- polar orthorhombic Hf0.5Zr0.5O2 with Ce substituting for 6.25% of the cations, -3% biaxially strained (001) film, disorder represented by a single Hf15Zr15Ce2O64 SQS, concerted polarization flip, polar and spacer layers exchanging roles: LDA (remark: the same calculation in r2SCAN+rVV10 missed its lab check; real films switch at far lower fields) Ec (intrinsic, max. path slope, forward) 11.5 MV/cm, Ec,int from the path's maximum slope, backward direction 11.3 MV/cm
- antipolar orthorhombic (Pbca) Hf0.5Zr0.5O2 doped with 3.12 cat.% Ca, charge-compensated by oxygen vacancies on 1.56% of the O sites, epitaxial constraint: polar phase (111), biaxial strain -1%, orientation of lowest energy for this phase, 1 SQS, Zr16Hf15CaO63: r2SCAN (remark: not checked against measurements) theoretical Eg (counting any defect levels) 4.36 eV
- Rh2LaB2C (I4/mmm, no. 139), r2SCAN lattice parameters and atomic positions: r²SCAN + Boltzmann transport with a constant relaxation time (remark: this method missed its lab check on Hall coefficients for a constant mean free path) ordinary RH (B ∥ a, B → 0, 295 K) 0.504 ×10⁻¹⁰ m³/C, 295 K low-field ordinary Hall coefficient (B along c, electrons negative, holes positive) 1.64 ×10⁻¹⁰ m³/C, low-field ordinary Hall constant at 295 K, averaged over field directions (positive if hole-like) 0.882 ×10⁻¹⁰ m³/C
- process HCl + Si(OH)3(OSi(OH)3) → SiCl(OH)3 + Si(OH)4 in the aqueous phase, 1 M undissociated species in pure water, implicit solvent only: DLPNO-CCSD(T)/CBS//B3LYP-D4 plus ωB97M-V/SMD solvation (remark: checked against only a few measurements) free-energy change ΔG from reactants to products at 25 °C 12.0 kJ/mol
- InGaZnO4 (IGZO) (P2/m, no. 10), N_i, Ga and Zn ordered in rows, charge +2, C1 symmetry, local vibrational mode: the 2nd highest of 3 found about its light atoms, an asymmetric O-N-O stretch: PBEsol at r²SCAN's lattice (remark: its lab check passed, but had no case like this; further local modes may be missing) harmonic wavenumber 989 1/cm
- amorphous Ga-Zn oxide (Ga:Zn = 1:5), Zn atom (with a share of the trapped electrons; neighbours O at 1.95 and 1.99 Å; nearest metal Zn at 2.39 Å; 1.36 Å from the defect) at an O vacancy (charge 0; the missing O was bonded to 4 Zn; nearest metals Zn at 1.4 Å, Zn at 1.9 Å, Zn at 1.9 Å, Ga at 3.3 Å and Zn at 3.5 Å): LAK ΔSCF on r²SCAN geometries (remark: not checked against measurements; a learned potential made the glass) Zn 2p core-level shift (CLS) from the mean Zn binding energy in the pristine film 0.62 eV
- loss of H⁺ and H2O from [Ag(C2H3N3)(H2O)2]⁺ to give [Ag(C2H2N3)(H2O)] in water, ligand, in any protonation state: 1,2,4-triazole: DLPNO-CCSD(T)/CBS//B3LYP-D4 plus ωB97M-V/SMD solvation with no outer waters and a literature proton hydration energy (remark: the same calculation in ωB97M-V/SMD missed its lab check; the method's mean absolute error on like measurements is 4.4 log units) −log₁₀ Ka (T = 25 °C) 6.8
- gas-phase reaction Si(NMe2)3(NEt2) → SiH(NMe2)3 + EtN=CHMe: transition-state theory on ωB97M(2)//PBE0-D3(BJ) (remark: not checked against measurements) log10[k∞(200 °C)/s⁻¹] -21.9, log10[k∞(300 °C)/s⁻¹] -15.8, log10[k∞(400 °C)/s⁻¹] -11.5
- complex of an O vacancy and 2 substitutional La (replacing 2 neighboring Hf) close to the amorphous HfO2/amorphous In2O3 interface, 5.4 Å from interface 1 on the amorphous HfO2 side: HSE06 (remark: one site in one model) total spin magnetic moment (q = 0) 0.00 μB
- w-AlN with 12.5% O on the anion sublattice and 4.17% compensating vacancies on the cation sublattice, stress: 0, cell: Al46N42O6, polarization reversal path: lowest found without constraints, formula units switched: 48: LDA (remark: not checked against measurements) energy barrier for polarization reversal 80.1 meV per formula unit
- amorphous indium gallium oxide with an atomic In:Ga ratio of 2:1, O atom (of a hydroxyl; neighbours Ga at 1.98 Å (which has 3 O), In at 2.28 Å (5 O), In at 2.30 Å (6 O); H at 1.009 Å; 1.01 Å from the defect) at interstitial H (charge -1; as a hydroxyl; nearest metals Ga at 2.4 Å, In at 2.7 Å, In at 2.8 Å, In at 2.8 Å and In at 3.2 Å): HSE06 on r²SCAN geometries (remark: such values missed their lab check; a learned potential made the glass; it may ionize in a larger cell; metals trap two of the electrons, and in HSE06 such forms are almost never as stable as charge +1; the sign means little, as η is near 1) ¹⁷O QCC (C_Q) 4.21 MHz, quadrupolar asymmetry 0.80
- Si(110) surface with each topmost Si atom capped by one hydrogen atom, reaction Si-H* + Si2H6 → Si-SiH3* + SiH4, 1.25 nm² periodic slab model: optB88-vdW//r²SCAN+rVV10 (remark: not checked against measurements) reaction energy from the separated reactants to the adsorbed products -0.48 eV, overall reaction energy, separated reactants to separated products -0.25 eV, byproduct desorption energy, E_des 0.23 eV
- amorphous HfO2 with 6.7×10¹⁴ OH/cm², HfCl4 adsorbed on a full inhibitor layer of butylphosphonic acid (bound by BuPO3H2 + OH* → PC4H10O3* + H2O; 3.3 per nm²), less one molecule per cell,, 1.19 nm² slab cell, gas phase at 10 Pa: transition-state theory on HSE06-D3(BJ)//r²SCAN+rVV10 (remark: not checked against measurements; one patch of a glass that a learned potential made; with estimated vibrations) log10 of the fractional coverage of physisorbed or chemisorbed intact molecules in equilibrium with the gas at 250 °C, not counting reactions 0.0
- reaction Mo(NH2)Cp2* → MoCp2* + NH2* on Mo/N-terminated β-Mo2N(001): harmonic transition-state theory on optB88-vdW//rev-vdW-DF2 (remark: the same calculation in rev-vdW-DF2 missed its lab check on barriers) base-10 logarithm of the forward reaction rate constant in s⁻¹ at 200 °C 8.4, base-10 logarithm of the forward reaction rate constant in s⁻¹ at 300 °C 9.2, base-10 logarithm of the forward reaction rate constant in s⁻¹ at 400 °C 9.8, log10 of the reverse reaction rate per site in s⁻¹ at unit coverages and 300 °C 6.7
- Lu-doped rutile TiO2 with 2 Lu replacing Ti and 1 O vacancy per 12 formula units, lowest arrangement found, stress-free, space group Pm, the ideal rutile cell's axes a ≤ b, single domain at 0 K and fixed strain: LDA (remark: the same calculation in r2SCAN+rVV10 missed its lab check; the rutile cell can't hold a distortion that may lower it; the cell is polar, so this may be a frozen ferroelectric's response; undoped rutile TiO2 comes out much too soft) avg. static dielectric constant κ 54.4, static κ along the a axis 48.4, static dielectric constant along b 48.4, static dielectric constant along c 66.5
- amorphous mixed oxide of indium, gallium and zinc in the atomic proportions 2:1:3, In atom (bonded to 5 O; to 6 O without the defect; 2.51 Å from the defect) at interstitial H (charge -1; as a hydroxyl; nearest metals In at 2.5 Å, Zn at 2.7 Å, In at 2.8 Å, In at 2.8 Å and In at 3.1 Å): r2SCAN (remark: such values missed their lab check, which had only other elements; a learned potential made the glass; it may ionize in a larger cell; metals trap two of the electrons, and in HSE06 such forms are almost never as stable as charge +1; includes a lasting rearrangement of the glass) ¹¹⁵In NQCC (C_Q) 361 MHz, quadrupolar asymmetry 0.17